Computed values

[PBE] SiGe₂P₄ (space group P2₁/m): mean bond length at the Si site for 4-fold coordination = 2.284 angstrom, mean bond length at the Ge site for 4-fold coordination = 2.377 angstrom
[PBEsol] Si3CO8 (space group C2): mean bond length at the Si site for 4-fold coordination = 1.626 angstrom, mean bond length at the C site for 4-fold coordination = 1.388 angstrom
[PBE] K₂Na₂SiGeAs₄ (space group C2): mean bond length at the Si site for 4-fold coordination = 2.405 angstrom
[r2SCAN] SiC₃ (space group C2): mean bond length at the Si site for 4-fold coordination = 1.885 angstrom, mean bond length at the C site for 4-fold coordination = 1.736 angstrom
[LDA] Mg₄SiGe₃N₈ (space group P1): mean bond length at the Si site for 4-fold coordination = 1.753 angstrom
[PBE] Ti₂SiO₆ (space group C2): mean bond length at the Si site for 4-fold coordination = 1.636 angstrom, mean bond length at the Ti site for 4-fold coordination = 1.816 angstrom
[PBEsol] Ge₃Sn₄Si (space group Cm): mean bond length at the Si site for 4-fold coordination = 2.564 angstrom, mean bond length at the Sn site for 4-fold coordination = 2.681 angstrom
[PBEsol] Ge₂SnSi₃N₈ (space group C2): mean bond length at the Si site for 4-fold coordination = 1.763 angstrom, mean bond length at the Sn site for 4-fold coordination = 1.984 angstrom
[PBEsol] NaGaSi2O6 (space group C2/c): mean bond length at the Si site for 4-fold coordination = 1.639 angstrom
[PBEsol] InSi₂NbO₈ (space group I4̄m2) (remark: doubtful): mean bond length at the Si site for 4-fold coordination = 1.632 angstrom
[PBE] Zn₂GeSiN₄ (space group Pc): mean bond length at the Si site for 4-fold coordination = 1.771 angstrom
[PBEsol] TiSi2O6 (space group C2): mean bond length at the Si site for 4-fold coordination = 1.628 angstrom, mean bond length at the Ti site for 4-fold coordination = 1.804 angstrom